* orthorhombic Li₃AsSe₄ in Pmn2₁: r2SCAN meta-GGA formation energy -0.84 eV/atom